Computed values

1. ZrWO₄ (space group I4₁/amd): r²SCAN+U shifted to the HSE06 gap no(589 nm) 2.46, refractive index nc at 589 nm 2.47
2. Fe2B2O5 (space group P1): r²SCAN+U shifted to the HSE06 gap refractive index for 589 nm light polarised at an angle of 41° to the a-axis 1.74, principal refractive index at 589 nm (axis inclined 39° to c) 1.81, 589 nm refractive index along an indicatrix axis inclined at 14° to b 1.85
3. Na2AuH5 (space group I4mm): r²SCAN shifted to the HSE06 gap no(589 nm) 2.05, refractive index nc at 589 nm 2.31
4. Bi₂OS₂ (space group P4/nmm): r²SCAN shifted to the HSE06 gap+SOC no(589 nm) 4.66, refractive index nc at 589 nm 3.46
5. Tl₃Ni₂PaO₆ (space group C2/m): r²SCAN+U shifted to the HSE06 gap principal refractive index at 589 nm (axis nearly normal to the ab plane) 2.99, refractive index for 589 nm light polarised at an angle of 4° to the a-axis 3.91, refractive index n along [010] at λ = 589 nm 4.01
6. ordered Ba₁.₅Ca₀.₅Sn (space group Ibam): r²SCAN shifted to the HSE06 gap n (E ∥ a, λ = 589 nm) 3.94, refractive index n along [010] at λ = 589 nm 4.53, refractive index nc at 589 nm 3.77
7. Ca₁₂Co₇FeO₂₄ (space group P2): r²SCAN+U shifted to the HSE06 gap refractive index n along [010] at λ = 589 nm 2.12, refractive index for 589 nm light polarised at an angle of 34° to the a-axis 2.12, principal refractive index at 589 nm (axis inclined 37° to c) 2.42
8. K₂CaYbSb₂ (space group P-4m2): r²SCAN+rVV10 shifted to the HSE06 gap no(589 nm) 2.63, refractive index nc at 589 nm 2.47
9. LaOS (space group I4/mmm): r²SCAN shifted to the HSE06 gap no(589 nm) 2.18, refractive index nc at 589 nm 2.36
10. Li₂DyErS₄ (space group P2/m): r²SCAN shifted to the HSE06 gap index of refraction for 589 nm light polarized perpendicular to the bc-plane 2.36, refractive index n along [010] at λ = 589 nm 2.48, refractive index nc at 589 nm 2.48
11. C₁₅H₁₀CsNO₅ (space group P2₁): r²SCAN+rVV10 shifted to the HSE06 gap refractive index n along [010] at λ = 589 nm 1.57, principal refractive index at 589 nm (axis inclined 43° to c) 2.02, refractive index for 589 nm light polarised at an angle of 32° to the a-axis 2.06
12. BaPb₂P₂ (space group R-3m): r²SCAN+rVV10 shifted to the HSE06 gap no(589 nm) 4.61, refractive index nc at 589 nm 3.78
13. Li₃Ca₂PaS₆ (space group C2/m): r²SCAN shifted to the HSE06 gap RI (λ = 589 nm, ⊥ ab plane) 2.33, refractive index n along [010] at λ = 589 nm 2.36, n (E ∥ a, λ = 589 nm) 2.36
14. AgFe(SeO₃)₂ (space group Pna2₁): r²SCAN+U shifted to the HSE06 gap n (E ∥ a, λ = 589 nm) 2.05, refractive index n along [010] at λ = 589 nm 2.14, refractive index nc at 589 nm 2.10
15. RbTl₂BrF₂ (space group P2₁/m): r²SCAN+rVV10 shifted to the HSE06 gap principal refractive index at 589 nm (axis inclined 16° to c) 1.99, refractive index n along [010] at λ = 589 nm 2.02, refractive index for 589 nm light polarised at an angle of 32° to the a-axis 2.10
16. CsBi₃Se₅ (space group Pnma): r²SCAN shifted to the HSE06 gap+SOC n (E ∥ a, λ = 589 nm) 4.22, refractive index n along [010] at λ = 589 nm 4.57, refractive index nc at 589 nm 4.79
17. KSbI₄ (space group C2/m): r²SCAN shifted to the HSE06 gap+SOC principal refractive index at 589 nm (axis inclined 26° to c) 2.77, refractive index for 589 nm light polarised at an angle of 40° to the a-axis 2.94, refractive index n along [010] at λ = 589 nm 3.05
18. Na₃Ti₂VO₆ (space group P-1): r²SCAN+U shifted to the HSE06 gap 589 nm refractive index along an indicatrix axis inclined at 35° to b 1.99, principal refractive index at 589 nm (axis inclined 55° to c) 2.75, refractive index for 589 nm light polarised at an angle of 4° to the a-axis 3.51
19. Ti5O9 (space group P1): r²SCAN+U shifted to the HSE06 gap principal refractive index at 589 nm (axis inclined 36° to c) 2.16, 589 nm refractive index along an indicatrix axis inclined at 36° to b 2.23, refractive index for 589 nm light polarised at an angle of 51° to the a-axis 2.41
20. Mg₃PdO₂(BO₃)₂ (space group C2/m): r²SCAN shifted to the HSE06 gap refractive index for 589 nm light polarised at an angle of 42° to the a-axis 2.21, refractive index n along [010] at λ = 589 nm 2.33, principal refractive index at 589 nm (axis inclined 43° to c) 2.47
21. K₃Ac₂BiS₆ (space group C2/m): r²SCAN shifted to the HSE06 gap+SOC RI (λ = 589 nm, ⊥ ab plane) 2.35, refractive index n along [010] at λ = 589 nm 2.54, n (E ∥ a, λ = 589 nm) 2.54
22. Ca₁₁(CN₂)₂N₆ (space group P4₂/mnm): r²SCAN shifted to the HSE06 gap no(589 nm) 2.55, refractive index nc at 589 nm 2.26
23. C₁₅H₁₉NO₂ (space group P-1): r²SCAN+rVV10 shifted to the HSE06 gap principal refractive index at 589 nm (axis inclined 34° to c) 1.65, 589 nm refractive index along an indicatrix axis inclined at 10° to b 1.67, refractive index for 589 nm light polarised at an angle of 22° to the a-axis 1.75
24. Li₂CrO₃ (space group C2/c): r²SCAN+U shifted to the HSE06 gap refractive index for 589 nm light polarised at an angle of 7° to the a-axis 1.83, principal refractive index at 589 nm (axis nearly normal to the ab plane) 2.05, refractive index n along [010] at λ = 589 nm 2.05